Simulation summary

BeRh₂Sc in Fm-3m; r²SCAN; magnetic moment: 0.00 μB/atom
ThHgTe in P4/nmm; r2SCAN+rVV10 (remark: the magnetic order is undecided); magnetic moment: 0.00 μB/atom
HfTaW6Mo in P-3m1; r²SCAN; magnetic moment: 0.00 μB/atom
HfAuLiTe₃ in P2₁/m; r²SCAN; magnetic moment: 0.00 μB/atom
CuRh₂Sc in Fm-3m; r²SCAN; magnetic moment: 0.00 μB/atom
ZnNa₆S₄ in P6₃mc; r²SCAN; magnetic moment: 0.00 μB/atom
MgBeB₄H₁₆ in P-4; r²SCAN; magnetic moment: 0.00 μB/atom
CdSr₂Br₆ in R-3m; r²SCAN; magnetic moment: 0.00 μB/atom
ordered W₀.₅Mo₀.₅F₃ in P4/mmm; r2SCAN+U; magnetic moment: 0.00 μB/atom
CaLaIr4 in R-3m; r²SCAN; magnetic moment: 0.00 μB/atom
MgNa₂GeO₄ in Pc; r2SCANh; magnetic moment: 0.00 μB/atom
PbNiGd in Pnma; r²SCAN; magnetic moment: 0.00 μB/atom
scotlandite (PbSO₃); GGA-PBE; magnetic moment: 0.00 μB/atom
Pt₆YbTmB₂ in P4mm; GGA-PBE (remark: 4f moments left out); magnetic moment: 0.03 μB/atom
half-Heusler ZnLiP; r2SCANh; magnetic moment: 0.00 μB/atom
K2CoAs2 in Amm2; r²SCAN; magnetic moment: 0.00 μB/atom